When the first transition state in the aqueous cleavage of the Si-H bond of Si(SiH3)3-H (a cluster model of silicon) by water (3 further explicit waters, in pure water, associative path; at this point: Si-O forms and 2 H transfers) is calculated with ωB97M-V/SMD//B3LYP-D4, the Si-H WBO (bond to leaving group) is 0.89, the net atomic charge of the silicon centre from intrinsic atomic orbitals is 0.34 e, the IAO-derived partial atomic charge on the H being displaced is -0.16 e and the Si-O Wiberg bond order (forming bond) is 0.34.